Calculated properties

compound; space group; method; result
trigonal Nb2Li2SeS3; P3m1, no. 156; DFT-r2SCAN; "rms displacement of S along c at 298 K 0.069 Å; root-mean-square displacement of sulfur perpendicular to the c axis at 298 K 0.073 Å"
monoclinic TbCl2F; C2/c, no. 15; DFT-r2SCAN; "single-axis rms displacement u_rms (Tb, 0 K) 0.033 Å; single-axis rms displacement u_rms (Cl, 0 K) 0.057 Å; single-axis rms displacement u_rms (F, 0 K) 0.068 Å"